Calculated properties

compound, symmetry, theory, result
Ga₂SnTe, I-42d, r2SCAN+rVV10, in-plane (ab) electron effective mass 0.036 m0; electron effective mass along c 0.033 m0
HgC4N2H4Cl2, Imma, r2SCAN+rVV10, electron effective mass along a 2.0 m0; b-axis electron effective mass 2.2 m0; electron effective mass along c 18 m0
C₁₄H₁₀N₆, P-1, r2SCAN+rVV10, conduction-band effective mass at 16° from [1−10] 8.8 m0; conduction-band effective mass at 15° from [110] 13 m0; effective electron mass at 10° to the ab-plane normal 42 m0
LiLuMnO3, Cmcm, r2SCAN+U, electron effective mass along c 0.42 m0; electron effective mass along a 0.50 m0; b-axis electron effective mass 0.63 m0